First-principles data

beryllium tin fluoride BeSn2F6 [C2/c] by r2SCAN+rVV10 => n(Sn 5s) per atom summed over filled states 1.7, occupied Sn 5s band center relative to the valence band maximum -2.81 eV, n(Sn 5p) per atom summed over filled states 0.9, occupied Sn 5p band center relative to the valence band maximum -3.27 eV, n(F 2p) per atom summed over filled states 5.6, occupied F 2p band center relative to the valence band maximum -3.93 eV
barium lanthanum nickel phosphide BaLaNi2P2 [P-3m1] by r2SCAN meta-GGA => Ni–P nearest-neighbor distance 2.31 angstrom, La–P nearest-neighbor distance 3.09 angstrom, Ba–Ni nearest-neighbor distance 3.33 angstrom
intermetallic Cu5Au2 [C2/m] by r2SCAN meta-GGA => interband contribution to ε_2 at 0.5 eV 62, interband contribution to ε_2 at 0.75 eV 18, interband contribution to ε_2 at 1 eV 6.6, interband contribution to ε_2 at 1.25 eV 3.2, interband contribution to ε_2 at 1.5 eV 2.0, interband contribution to ε_2 at 2 eV 8.4
Tl2PtBrCl3 [Amm2] by r2SCAN+rVV10 => Pt–Cl nearest-neighbor distance 2.31 angstrom, Pt–Br nearest-neighbor distance 2.44 angstrom, Tl–Cl nearest-neighbor distance 3.24 angstrom
AgTeSe4 [P2/c] by r2SCAN+rVV10 => n(Se 4p) per atom summed over filled states 4.3, DOS-weighted average of E − E_F over occupied Se 4p states -3.37 eV
indium gallium iodide InGa5I6 [C2/m] by r2SCAN+rVV10 => mean atoms-in-molecules (AIM) basin volume for In 30.4 Å^3, mean atoms-in-molecules (AIM) basin volume for Ga 24.5 Å^3, mean atoms-in-molecules (AIM) basin volume for I 45.1 Å^3
SrNiAs [P-6m2] by r2SCAN meta-GGA => enthalpy of formation -0.9 eV/atom
Sr2CuZnGa2 [Ibam] by r2SCAN meta-GGA => n(Ga 4p) per atom summed over filled states 3.2, DOS-weighted average of E − E_F over occupied Ga 4p states -1.78 eV
cerium ruthenium phosphide CeRu2P2 [I4/mmm] by r2SCAN meta-GGA => mean atoms-in-molecules (AIM) basin volume for Ce 18.6 Å^3, mean atoms-in-molecules (AIM) basin volume for Ru 15.7 Å^3, mean atoms-in-molecules (AIM) basin volume for P 15.4 Å^3
VMoCr2 [F-43m] by r2SCAN meta-GGA => interband contribution to ε_2 at 0.5 eV 40, interband contribution to ε_2 at 0.75 eV 36, interband contribution to ε_2 at 1 eV 20, interband contribution to ε_2 at 1.25 eV 16, interband contribution to ε_2 at 1.5 eV 23, interband contribution to ε_2 at 2 eV 38
SrAgAsO4 [Cmcm] by HSE06 hybrid DFT => calculated band gap E_g 3.1 eV
KCm2NbO6 [C2/m] by r2SCAN meta-GGA => magnitude of the Cm spin magnetic moment with spin-orbit coupling 6.20 μ_B